Computed values

formula, functional, remark, result
cubic Tl2PtCl6(100) on a hexagonal LiO(10-12) substrate, r2SCAN+rVV10, -, ideal work of separation (W_sep) 0.55 J m-2; minimum distance across the interface d_min 2.28 Å; interfacial dipole shift 0.66 eV
β-Mo2N(001) on a rhombohedral Y2C(0001) substrate, r2SCAN+rVV10, -, ideal work of separation (W_sep) 2.95 J m-2; minimum distance across the interface d_min 2.48 Å; ΔΦ (Mo2N relative to Y2C) -0.31 eV
orthorhombic VB(010) on an orthorhombic AgCu2PS4(010) substrate, r2SCAN+rVV10, this method failed a lab check: work of separation, ideal work of separation (W_sep) 2.88 J m-2
TaC(001) (rock salt structure) covered by Pd(001), r2SCAN+rVV10, this method failed its lab check, separation work 3.39 J m-2; metal–substrate work of adhesion Wa (not exceeding 2σ_metal) 3.39 J m-2; contact angle 52 °
hexagonal Tc(0001) on a cubic Pd3Sn(111) substrate, r2SCAN+rVV10, -, ideal work of separation (W_sep) 3.96 J m-2; minimum distance across the interface d_min 2.75 Å; ΔΦ (Tc relative to Pd3Sn) -0.09 eV
P63/mmc SrAgP(10-12) on Pnma Cs2S(001), r2SCAN+rVV10, -, ideal work of separation (W_sep) 0.68 J m-2; minimum distance across the interface d_min 2.53 Å; interfacial dipole shift 1.96 eV
cubic PtAl(100) on a hexagonal La(0001) substrate, r2SCAN+rVV10, -, ideal work of separation (W_sep) 2.66 J m-2; minimum distance across the interface d_min 2.85 Å; ΔΦ (PtAl relative to La) 1.16 eV
TiAl(101) on KBr(001) (rock salt structure), r2SCAN+rVV10, this method failed a lab check: a work of adhesion's change between two substrates, separation work 0.48 J m-2; metal–substrate work of adhesion Wa (not exceeding 2σ_metal) 0.48 J m-2; contact angle 140 °
TiO2(112) [I41/amd] on a eulytite-type Bi4Ge3O12(100) substrate, r2SCAN+rVV10, -, ideal work of separation (W_sep) 1.00 J m-2; minimum distance across the interface d_min 1.78 Å; interfacial dipole shift 0.60 eV
hexagonal AlN(10-10) on a wurtz-stannite Cu2HgSiS4(110) substrate, r2SCAN+rVV10, -, ideal work of separation (W_sep) 0.90 J m-2; minimum distance across the interface d_min 1.98 Å; interfacial dipole shift -0.77 eV
Pmmn Cu3Sn(021) on P-3m1 Sb2Te(0001), r2SCAN+rVV10, -, ideal work of separation (W_sep) 0.73 J m-2; minimum distance across the interface d_min 2.58 Å; ΔΦ (Cu3Sn relative to Sb2Te) 0.20 eV
fcc Pt(110) on a monoclinic Bi2In4S9(001) substrate, r2SCAN+rVV10, this method failed a lab check: work of separation, ideal work of separation (W_sep) 2.09 J m-2
Pm-3m ScAl3(110) on Fd-3m MgAl2O4(110), r2SCAN+rVV10, this method failed a lab check: work of separation, ideal work of separation (W_sep) 1.63 J m-2
cubic BaMoO3(100) on an orthorhombic BiTi8O7(010) substrate, r2SCAN+rVV10, -, ideal work of separation (W_sep) 1.73 J m-2; minimum distance across the interface d_min 1.95 Å; ΔΦ (BaMoO3 relative to BiTi8O7) -0.07 eV
F-43m NiMnSb(111) on P63/mmc Ho(0001), r2SCAN+rVV10, -, ideal work of separation (W_sep) 3.06 J m-2; minimum distance across the interface d_min 2.81 Å; ΔΦ (NiMnSb relative to Ho) 0.45 eV
monoclinic CaGa4O7(100) on an α-CdP2(010) substrate, r2SCAN+rVV10, -, ideal work of separation (W_sep) 1.02 J m-2; minimum distance across the interface d_min 1.67 Å; interfacial dipole shift 1.37 eV
Ti-terminated Ti2SnC(0001) (211 MAX structure) covered by Cu(111), r2SCAN+rVV10, -, separation work 4.13 J m-2; metal–substrate work of adhesion Wa (not exceeding 2σ_metal) 3.71 J m-2; contact angle 0 °; interfacial distance 2.25 Å
P63/mcm Ti5Si3(10-10) on Cmcm ZrSi(001), r2SCAN+rVV10, -, ideal work of separation (W_sep) 3.28 J m-2; minimum distance across the interface d_min 2.44 Å; ΔΦ (Ti5Si3 relative to ZrSi) 0.19 eV
rhombohedral RbErO2(0001) on a cubic ZnGa2O4(111) substrate, r2SCAN+rVV10, -, ideal work of separation (W_sep) 0.97 J m-2; minimum distance across the interface d_min 2.65 Å; interfacial dipole shift -2.82 eV
β-YSF(0001) on a β-BaO2H2(001) substrate, r2SCAN+rVV10, -, ideal work of separation (W_sep) 1.22 J m-2; minimum distance across the interface d_min 1.93 Å; interfacial dipole shift 2.66 eV
cubic SrMg(100) on an orthorhombic Cu3Sn(001) substrate, r2SCAN+rVV10, -, ideal work of separation (W_sep) 2.10 J m-2; minimum distance across the interface d_min 2.56 Å; ΔΦ (SrMg relative to Cu3Sn) -1.21 eV
Pnma NiSi(001) on P42/mnm MgF2(100), r2SCAN+rVV10, this method failed a lab check: work of separation, ideal work of separation (W_sep) 0.54 J m-2
orthorhombic CsS(011) on a hexagonal GaN(11-20) substrate, r2SCAN+rVV10, -, ideal work of separation (W_sep) 0.56 J m-2; minimum distance across the interface d_min 2.58 Å; interfacial dipole shift -2.80 eV
hexagonal MoTe2(0001) on a trigonal CaZn2P2(0001) substrate, r2SCAN+rVV10, -, ideal work of separation (W_sep) 0.38 J m-2; minimum distance across the interface d_min 3.23 Å; interfacial dipole shift -0.35 eV
Fm-3m Co2MnSi(110) on Fd-3m La2Hf2O7(110), r2SCAN+rVV10, this method failed a lab check: work of separation, ideal work of separation (W_sep) 1.07 J m-2
R3m Ga3PO7(11-20) on P63/mmc LiO(10-12), r2SCAN+rVV10, -, ideal work of separation (W_sep) 1.77 J m-2; minimum distance across the interface d_min 1.78 Å; interfacial dipole shift 2.01 eV
antifluorite Li2O(111) on an orthorhombic LaInO3(110) substrate, r2SCAN+rVV10, -, ideal work of separation (W_sep) 0.85 J m-2; minimum distance across the interface d_min 1.82 Å; interfacial dipole shift -0.56 eV
α-Ga(001) on a tetragonal SnO(001) substrate, r2SCAN+rVV10, this method failed a lab check: work of separation, ideal work of separation (W_sep) 0.36 J m-2
Fd-3m La2Zr2O7(110) on Immm RbO(011), r2SCAN+rVV10, -, ideal work of separation (W_sep) 0.58 J m-2; minimum distance across the interface d_min 2.11 Å; interfacial dipole shift 1.71 eV
tetragonal AgAuF4(110) on a cubic AlP(110) substrate, r2SCAN+rVV10, -, ideal work of separation (W_sep) 1.04 J m-2; minimum distance across the interface d_min 1.71 Å; interfacial dipole shift 0.11 eV
Cmcm NiB(010) on F-43m CdSe(110), r2SCAN+rVV10, this method failed a lab check: work of separation, ideal work of separation (W_sep) 0.96 J m-2
MgF2(101) (rutile structure) covered by RuAl(110), r2SCAN+rVV10, this method failed a lab check: a work of adhesion's change between two substrates, separation work 0.57 J m-2; metal–substrate work of adhesion Wa (not exceeding 2σ_metal) 0.57 J m-2; contact angle 142 °